RPBE on r2SCAN geometries gives Cr on Ta's site in Ta2C in P-3m1 (remark: not checked against measurements) a heat of solution of chromium (references: bulk Cr and bulk Ta) of 1.44 eV.
DFT (r2SCAN) predicts that substitutional Be on the In site at the In core of a Lomer dislocation in InP in F$\bar{4}$3m (Burgers vector 1/2⟨110⟩, line along ⟨110⟩, glide plane (001), core structure: 5/7 ring, one defect per 16.7 Å of line) (remark: this method missed its lab check in Si; includes the potential of a charged line, which depends on the cell; the crystal between the cell's cores is strongly sheared) has a dislocation binding energy for a Fermi level 0.37 eV above the valence band maximum, positive if attractive of 0.90 eV and a dislocation binding energy for a Fermi level 0.61 eV above the valence band maximum, positive if attractive of 0.42 eV.
harmonic transition-state theory on r2SCAN+rVV10//rev-vdW-DF2 gives the reaction Al(CH3)3* → Al(CH3)2* + CH3* on Al/Sc-terminated Al3Sc(111) precovered with 2.5 Me-amd per nm² (2.03 nm² cell, Me-amd: N,N'-dimethylacetamidinate) (remark: the same calculation in rev-vdW-DF2 missed its lab check on clean surfaces' barriers; the barrier may be too high, as the path starts above the reactants' lowest state; the surface itself rearranges; the layer rearranges into a higher form than its reference, and a lower one may exist) a 300 °C reverse rate constant per site at unit coverages, log10(k/s⁻¹) of 1.3 and a log10 of the probability of reaction per impinging gas molecule at 300 °C, provided the layer does not block it of -4.3.
HISS predicts that Ca on Ga's site next to a vacancy of O in β-Ga2O3 in C2/m (on the O site with 3 Ga neighbours at a mean 1.91 Å and the Ga site with 6 O neighbours at a mean 2.00 Å, net spin 1 μB at charge 0 and 0 μB at charge -1, in a metastable form at charge -1) (remark: one charge is never the lowest (negative U); such barriers missed their lab check, and real ones can be far lower) has an electron capture barrier E$_b$ (classical, CCD, initial charge state q = 0) of 0.00 eV and a Marcus barrier for electron capture in charge state 0 of 0.00 eV.
r2SCAN on HSE06 geometries predicts that the La–Mg complex (La$_{\mathrm{Hf}}$–Mg$_{\mathrm{Hf}}$) in ferroelectric orthorhombic HfO$_2$ (charge 0, spin 1/2, about C1 symmetry, nucleus: O with 3 Hf at 2.05 to 2.24 Å, 2.48 Å from the atom with the most spin) (remark: the electron may be partly the host's own) has a ¹⁷O quadrupolar coupling constant C$_Q$ of 2.09 MHz and a net spin within the atom's Voronoi cell of 0.139 electrons.
hybrid DFT (HSE06) gives the La–La complex (La$_{\mathrm{Hf}}$–La$_{\mathrm{Hf}}$) in HfSiO$_4$ in I4$_1$/amd (charge -1, spin 1/2, about C2h symmetry, nucleus: Hf with 8 O at 2.07 to 2.33 Å, 4.51 Å from the atom with the most spin, mean of 2 alike) (remark: the isotropic part lacks core polarization) a ¹⁷⁷Hf isotropic hyperfine parameter a$_{iso}$ of -0.94 MHz and a ¹⁷⁷Hf dipolar HFC A$_{dip}$ (A∥ = A$_{iso}$ + 2A_dip) of 1.64 MHz.
PBEsol on HSE06 geometries gives the N–Zr complex (N$_{\mathrm{O}}$–Zr$_{\mathrm{La}}$) in hexagonal La$_2$O$_3$ in P$\bar{3}$m1 (charge +3, spin 1/2, on the O site with 4 La at a mean 2.39 Å, about C1 symmetry, nucleus: La with 7 O at 2.32 to 2.75 Å and 1 N at 3.26 Å, 3.26 Å from the atom with the most spin) (remark: the isotropic part lacks core polarization) an A$_{iso}$(¹³⁹La) of 17.6 MHz and an axial component T of the ¹³⁹La A-tensor (A∥ = a$_{iso}$ + 2T) of 7.68 MHz.
PBEsol on HSE06 geometries gives the C–Cl complex (C$_{\mathrm{O}}$–Cl$_{\mathrm{O}}$) in sapphire (Al$_2$O$_3$) (charge 0, spin 1/2, about C1 symmetry, nucleus: Al with 5 O at 1.78 to 2.03 Å and 1 Cl at 2.28 Å, 4.86 Å from the atom with the most spin) a net spin within the atom's Voronoi cell of 0.016 electrons.
DD-r2SCAN gives a substitutional Pb impurity at the Cd site (Pb$_{\mathrm{Cd}}$) in CdTe (spin magnetic moments of 0 and 1 μB in charge states +2 and +1, respectively) (remark: from an extrapolated curve; such barriers missed their lab check, and real ones can be far lower) an electron capture barrier E$_b$ (classical, CCD, initial charge state q = +2) of 1.34 eV.
rev-vdW-DF2 gives Mo(PhEt)2 adsorbed on Mo(110) precovered with 9.1 CO per nm² (1.75 nm² cell, PhEt: ethylbenzene) (remark: this method missed its lab check on clean surfaces; includes a transfer of charge that depends on the cell, and is probably overstated; it binds differently on the clean surface) an E$_{ads}$ − E$_{ads}$(clean surface), positive if weaker of 0.16 eV.
LAK on r2SCAN geometries predicts that R3m InGaZnO$_4$ with 2.78% of the O atoms replaced by Br (1.4×10²¹ cm⁻³) (Ga and Zn on distinct layers, neutral supercell dopants, site coordinated by 1 Ga + 3 Zn, host r2SCAN lattice constants, m site symmetry, SOC neglected) (remark: the same calculation in HSE06 missed its lab check) has a rigid-band blue shift of the absorption edge of the undoped host at the same electron density of 1.323 eV, an electron optical mass (pristine host, rigid-band model, same carrier concentration) of 0.466 m_e and an unscreened plasma energy of the undoped host in the rigid-band approximation at the same electron concentration of 2.01 eV.
HSE06 on r2SCAN geometries gives an O atom (bonded to 4 In at 2.05 to 2.23 Å) in amorphous In-Zn oxide (In:Zn = 2:1) (defect-free, quenched sample 5) (remark: such values missed their lab check; a learned potential made the glass) a ¹⁷O C_Q of -2.01 MHz.
DFT (PBEsol) gives Ta_5 cluster on the clean RuAl(110) surface (most stable structure located, not reacted with the substrate) (remark: the same calculation in r2SCAN+rVV10 missed its lab check) a per-atom dissociation energy of the supported cluster into isolated adatoms of -0.04 eV, an E_(N−1) + E$_1$ − E$_N$ (adsorbed clusters and isolated adatom) of 0.25 eV, an energy per atom relative to the bulk metal of 0.71 eV, an E$_b$ = (E$_{slab}$ + n E$_{atom}$ − E$_{cluster}$/slab)/n of 8.22 eV and a reaction energy for dissociation into adsorbed fragments of 3 and 2 atoms of 0.85 eV.
RPBE//r2SCAN+rVV10 predicts that the etch step (*CH2)2(*O)SiF + H(g) → (*CH2)(*O)SiHF + *CH2• (H• breaking the Si-C back bond, from the Si side; CH2 in place of two of the site's O neighbours) on α-cristobalite SiO2(101) with 4.9 single silanols per nm² (1.63 nm² cell) (remark: r2SCAN+rVV10 missed its lab check on barriers; semilocal DFT tends to lower or remove radicals' barriers) has an E(TS) − E(adsorbed state) of 0.66 eV.
r2SCAN+rVV10 gives rutile SnO$_2$ with 7.0 substitutions per nm² (2 Br for one O) on its originally clean (110) facet (1.29 nm² supercell) (remark: a rebuilt layer, which a real surface needn't reach; sensitive to the slab's thickness) a highest occupied energy level in the top half of the slab with respect to vacuum of -7.29 eV and a local LUMO energy in the slab's upper half (vacuum level as zero) of -5.65 eV.
DFT (r2SCAN) gives an O atom (bonded to 3 In; 2.80 Å from the defect) at an O vacancy (charge +2; the missing O was bonded to 3 In and 1 Ga; nearest metals Ga at 2.2 Å, In at 2.3 Å, In at 2.8 Å and Ga at 3.9 Å) in amorphous In-Ga-Zn oxide (In:Ga:Zn = 10:1:1) (remark: such values missed their lab check; a learned potential made the glass; includes a lasting rearrangement of the glass; the sign means little, as η is near 1) a ¹⁷O C_Q of 2.42 MHz and a quadrupole asymmetry parameter η of 0.91.
r2SCAN on HSE06 geometries gives the C–Mg complex (C$_{\mathrm{O}}$–Mg$_{\mathrm{Zr}}$) in baddeleyite (ZrO$_2$) (S = 1/2 center of charge -1 and roughly C1 symmetry, on the O site coordinated by 3 Zr at 2.09 Å on average) (remark: this charge is never the stable one) a combined contribution of all carbon atoms to the net spin magnetisation of 0.59 electrons, a combined contribution of all magnesium atoms to the net spin magnetisation of 0.00 electrons, a combined contribution of all oxygen atoms to the net spin magnetisation of 0.23 electrons and a combined contribution of all zirconium atoms to the net spin magnetisation of 0.17 electrons.
DFT (PBEsol) predicts that the band of the antisymmetric Hf-Cl stretch of Cl bonded to Hf (mixed with the motion of the slab's own bonds; 2 modes per cell) at the reacting site after the step O-H* + HfCl4 → O-HfCl3* + HCl on Si0.5Ge0.5(100), with OH on each dimer's Si and H on its Ge, on alternate sides of the row (1.2 nm² cell) (remark: not checked against measurements; one random arrangement of the alloy; the product may have lower forms; less sure, as it couples to atoms that were held; rough, from few k-points) has a total in-plane IR intensity per cell (both components added) of 120 km/mol.
HSE06 ΔSCF predicts that a Si atom (bonded to 3 O at 1.59 to 1.64 Å and 1 F at 1.62 Å; bonded to the added F; 0.5 Å into the amorphous SiO2 from the interface) at an O vacancy with added H and F (charge +2; 0.9 Å into the amorphous InGaZnO4 from the interface) in a stack of amorphous InGaZnO$_4$ capped with amorphous SiO$_2$ (model no. 2) (remark: atoms' shifts narrowly missed their lab check; one small model of the interface; the frozen core made Si's shifts 12% too large in test molecules) has a Si 2p chemical shift from the average binding energy in the bulk-like region of the amorphous SiO$_2$ in the absence of the defect of 1.51 eV.
PBEsol on HSE06 geometries predicts that Sr on Hf's site next to a vacancy of O in HfZrO4 in Pc (polar orthorhombic phase, Hf and Zr in alternate (001) planes, charge +1, spin 1/2, on the O site with 2 Hf and 1 Zr at a mean 2.11 Å, about C1 symmetry, nucleus: O with 2 Hf at 2.11 to 2.18 Å, 1 O at 2.20 Å and 1 Zr at 2.21 Å, 2.2 Å from the atom with the most spin) (remark: this charge is never the stable one) has an isotropic hyperfine parameter a for ¹⁷O of -39.3 MHz, an A$_{dip}$(¹⁷O) (A∥ = A$_{iso}$ + 2A_dip) of -67.4 MHz, a ¹⁷O quadrupolar coupling constant C$_Q$ of -6.22 MHz and a net spin within the atom's Voronoi cell of 0.436 electrons.
DFT (r2SCAN) predicts that a Ga atom (bonded to 4 O; 3.31 Å from the defect) at an O vacancy holding two H (charge 0; as two H on metals; the missing O was bonded to 2 Ga and 1 Zn; nearest metals Ga at 1.7 Å, Ga at 1.9 Å, Zn at 2.0 Å, Ga at 3.0 Å and Ga at 3.2 Å) in Ga-Zn-O in the amorphous phase (Ga:Zn at. ratio 5:1) (remark: such values missed their lab check; a learned potential made the glass) has a quadrupole interaction constant C_Q of the ⁷¹Ga nucleus of -13.5 MHz and a quadrupole asymmetry parameter η of 0.58.
r2SCAN on rescaled PBEsol geometries gives a freestanding nanowire (growth direction [111], diameter 0.83 nm) of Co in Fm$\bar{3}$m (31 atoms per unit cell) (remark: this method missed its lab check on elements' work functions) a Φ of 4.18 eV.
DFT (r2SCAN) gives O on As's site in zinc-blende GaAs in F-43m (net spin 0 μB at charge +1 and 1 μB at charge 0) (remark: one charge is never the lowest (negative U); this method missed its lab check) a (0/+) charge transition level above the VBM of 0.76 eV and a (0/+) charge transition level below the CBM of 0.20 eV. Experimentally, GaAs (F-43m) has a defect level below the conduction band of 0.17 eV (for O, donor).
PBEsol on HSE06 geometries gives a substitutional vanadium impurity at the Si site in 4H-SiC (4H polytype, charge -1, spin 1, on the quasi-cubic site of Si, about C3v symmetry, nucleus: V with 4 C at 2.02 to 2.06 Å, part of the defect and with the most spin) (remark: not checked against measurements) a C$_Q$(⁵¹V) of -1.19 MHz.
r2SCAN molecular dynamics gives the recoil ejection of GeF from the surface of surface formed when 4.7 F atoms per nm² are added to clean Ge(100) with p(2×2) dimer buckling (single 6.046 eV recoil event, entire GeF fragment knocked perpendicularly away from the surface, initially held by 3 Ge–Ge bonds with its Ge atom 1.64 Å lower than the highest atom, lateral cell area 1.28 nm², 0 K) a normal kinetic energy of GeF at 165.71 fs of 0.77 eV and a normal kinetic energy of GeF at 208.21 fs of 0.58 eV.
DFT (r2SCAN) predicts that Br$_{\mathrm{i}}$ migration in TaN in P$\bar{6}$m2 (Br substitutional on a N site by kick-out in the ground state, highest saddle of [001] migration, Br coordinated by 3 N + 6 Ta) (remark: rough, from a coarse k-mesh) has a relaxation volume of 26.0 Å3.
ωB97M-V with measured sublimation enthalpies and rev-vdW-DF2's formation energy of the solid gives the reaction 1/2 [NiCl2]2(g) + 5 SiH2Cl2(g) → NiSi(s) + 4 SiHCl3(g) + 3 H2(g) (remark: this method missed its lab check) a reaction enthalpy at 298 K of -3.51 eV.
PBE0-D3(BJ)/SMD//B3LYP-D4 predicts that HF-mediated Si–O bond scission in the SiO$_2$ model cluster SiF$_3$-OSi(OH)F$_2$ in water (associative pathway, 3 additional explicit waters, etchant concentration 1 mol/L) (remark: this method missed its lab check) has a G(product complex) − G(separated reactants) at 25 °C of 3.6 kJ mol⁻¹.
r2SCAN+rVV10 predicts that the reaction 1/2 F2(g) → F(surface) on F/Ag(111) with 10.4 F atoms nm⁻² adsorbed on the originally clean surface (0.86 nm² supercell) (remark: this method missed its lab check; a rebuilt layer, which a real surface needn't reach) has a coverage-averaged reaction energy, 0 → this coverage of -2.62 eV and a coverage-averaged reaction energy, 7.0 nm⁻² → this coverage of -2.35 eV.
PBEsol on HSE06 geometries predicts that Bi on Y's site in cubic Y2O3 in Ia-3 (charge -1, spin 1/2, on the Y site with 6 O at a mean 2.28 Å, about C3 symmetry, nucleus: O with 4 Y at 2.25 to 2.33 Å, 4.44 Å from the atom with the most spin, mean of 3 alike) (remark: this charge is never the stable one) has an isotropic hyperfine parameter a for ¹⁷O of -1.15 MHz, an A$_{dip}$(¹⁷O) (A∥ = A$_{iso}$ + 2A_dip) of -0.24 MHz, a ¹⁷O quadrupolar coupling constant C$_Q$ of -0.78 MHz and a net spin within the atom's Voronoi cell of 0.003 electrons.
hybrid DFT (HSE06) predicts that the C–Co complex (C$_{\mathrm{Si}}$–Co$_{\mathrm{i}}$) in Si (spin magnetic moments of 2 and 1 μB in charge states +1 and 0, respectively) (remark: the pair isn't bound at some charges; such values missed their lab check) has a Franck–Condon relaxation energy in charge state +1 after a vertical transition from charge state 0 of 0.30 eV, a S$_{HR}$ in charge state +1, from the geometry of charge state 0 of 14, an effective mode energy in charge state +1, one-dimensional +1/0 configuration coordinate of 21 meV, a Franck–Condon relaxation energy in charge state 0 after a vertical transition from charge state +1 of 0.37 eV, a S$_{HR}$ in charge state 0, from the geometry of charge state +1 of 15 and an effective mode energy in charge state 0, one-dimensional +1/0 configuration coordinate of 25 meV.
DFT (r2SCAN) predicts that a Zn atom (bonded to 4 O; 3.62 Å from the defect) at interstitial H (charge -1; as H on metal; nearest metals In at 1.8 Å, In at 1.9 Å, Zn at 2.9 Å, Zn at 3.0 Å and Zn at 3.2 Å) in amorphous In-Zn oxide (In:Zn = 1:1) (remark: not checked against measurements; a learned potential made the glass; usually not the lowest form at this charge; without the cell's charged background, about 0.2 eV higher per unit of positive charge; with the core hole its sign may differ) has a Zn 1s binding energy shift in the initial-state approximation, relative to the Zn mean in the pristine film of 0.00 eV and a Zn 1s binding energy shift in the initial-state approximation, relative to the same atom without the defect of -0.09 eV.